W at the Σ13 (31-40)[0001] STGB in hcp Ru, solute coverage of one atom per 0.83 nm² by DFT-r2SCAN (remark: this method missed its lab check) → solute binding energy at the most stable site relative to a substitutional site in bulk Ru, negative if bound -0.34 eV